In4PbSi (R3m, No. 160) / MACE-MPA-0 (machine-learned potential) / Voigt–Reuss–Hill shear modulus 4.78 GPa / VRH Young's modulus 13.64 GPa / C11 34.35 GPa / C12 28.17 GPa / C13 30.94 GPa / C33 35.89 GPa
PbSrSn2O6 (Pmm2, No. 25) / MACE-MPA-0+D3(BJ) (machine-learned potential) / Voigt–Reuss–Hill shear modulus 77.31 GPa / VRH Young's modulus 193.2 GPa / Hill-averaged Poisson ratio 0.249 / longitudinal sound speed in the polycrystalline material 5.534 km s⁻¹ / polycrystalline shear wave velocity 3.198 km s⁻¹ / Debye temperature (elastic) 440.7 K
ZnSiN2 (P3m1, No. 156) / PET-OMAD-S (machine-learned potential) / Voigt–Reuss–Hill shear modulus 93.90 GPa / VRH Young's modulus 240.4 GPa / C11 322.2 GPa / C12 123.6 GPa / C13 90.53 GPa / C33 388.7 GPa
TaW7 (P2/m, No. 10) / GFN1-xTB (tight binding) / Voigt–Reuss–Hill shear modulus 153.7 GPa / VRH Young's modulus 396.1 GPa / Hill-averaged Poisson ratio 0.289 / longitudinal sound speed in the polycrystalline material 5.330 km s⁻¹ / polycrystalline shear wave velocity 2.905 km s⁻¹ / Debye temperature (elastic) 377.2 K
ThNiSn (F-43m) / GGA-PBEsol / Voigt–Reuss–Hill shear modulus 52.22 GPa / VRH Young's modulus 135.2 GPa / C11 233.6 GPa / C12 47.60 GPa / C44 34.77 GPa
graphite (C) (P6_3/mmc, No. 194) / GFN1-xTB (tight binding) / Voigt–Reuss–Hill shear modulus 110.4 GPa / VRH Young's modulus 275.2 GPa / total energy with respect to the diamond structure 212.6 meV per atom / Hill-averaged Poisson ratio 0.246; vs lab value: shear modulus = 9.7 GPa (graphite, polycrystal, 298 K, isotropic graphite, extrapolated to zero porosity), Young's modulus = 1000 GPa (graphite, single crystal, whisker, tensile along whisker axis), Poisson's ratio = 0.31 (graphite, polycrystal, 298 K, isotropic graphite, extrapolated to zero porosity)
AlAs / TPSS / Voigt–Reuss–Hill shear modulus 40.89 GPa / VRH Young's modulus 102.8 GPa / C11 107.5 GPa / C12 52.15 GPa / C44 53.12 GPa; vs lab value: shear modulus = 44 GPa, Young's modulus = 116 GPa, C11 = 119 GPa (zincblende, 298 K), C12 = 57.5 GPa (zincblende), C44 = 59 GPa
rock-salt InN / GFN1-xTB (tight binding) / Voigt–Reuss–Hill shear modulus 71.91 GPa / VRH Young's modulus 180.7 GPa / energy difference ΔE with respect to the wurtzite phase 126.2 meV per atom / Hill-averaged Poisson ratio 0.257 / longitudinal sound speed in the polycrystalline material 5.428 km s⁻¹ / polycrystalline shear wave velocity 3.106 km s⁻¹
Y2TiAlO6 (P4/mmm, No. 123) / SevenNet-l3i5 (machine-learned potential) / Voigt–Reuss–Hill shear modulus 76.04 GPa / VRH Young's modulus 202.9 GPa / C11 310.8 GPa / C12 174.0 GPa / C13 122.7 GPa / C33 373.8 GPa
Zn5SeTe4 (R3m) / MACE-MPA-0 (machine-learned potential) / Voigt–Reuss–Hill shear modulus 20.91 GPa / VRH Young's modulus 54.61 GPa / C11 80.60 GPa / C12 33.57 GPa / C13 26.71 GPa / C33 86.07 GPa
rhombohedral Sb2Se3 (R-3m) / vdW-DF-cx / Voigt–Reuss–Hill shear modulus 24.44 GPa / VRH Young's modulus 59.62 GPa / C11 89.71 GPa / C12 22.31 GPa / C13 21.60 GPa / C33 37.13 GPa
Cs2AgScCl6 (P4/mmm) / SevenNet-0 (machine-learned potential) / Voigt–Reuss–Hill shear modulus 9.65 GPa / VRH Young's modulus 24.91 GPa / C11 49.63 GPa / C12 20.13 GPa / C13 10.80 GPa / C33 19.78 GPa
Pb3Si (R3m) / PET-MAD-S 1.6 (machine-learned potential) / Voigt–Reuss–Hill shear modulus 13.54 GPa / VRH Young's modulus 36.34 GPa / C11 56.86 GPa / C12 30.47 GPa / C13 26.78 GPa / C33 63.70 GPa
wurtzite InAs (P6_3mc, No. 186) / GGA-PBEsol (remark: doubtful) / Voigt–Reuss–Hill shear modulus 24.44 GPa / VRH Young's modulus 64.11 GPa / C11 91.08 GPa / C12 46.30 GPa / C13 31.40 GPa / C33 110.8 GPa; vs lab value: InAs (F-43m): shear modulus = 28 GPa, Young's modulus = 74 GPa
Ca3TaO4 (Pm-3m, No. 221), cell parameters taken from Ca3VO4 / GGA-PBEsol (remark: doubtful: differences from other cells or methods may come from unequal k-meshes, smearings or other settings) / Voigt–Reuss–Hill shear modulus 85.84 GPa / VRH Young's modulus 215.2 GPa / C11 298.6 GPa / C12 69.20 GPa / C44 70.61 GPa
Sc2Pb2CP2 (P-6m2, No. 187) / PET-OMAD-S (machine-learned potential) / Voigt–Reuss–Hill shear modulus 14.45 GPa / VRH Young's modulus 39.86 GPa / C11 81.34 GPa / C12 57.36 GPa / C13 27.90 GPa / C33 108.6 GPa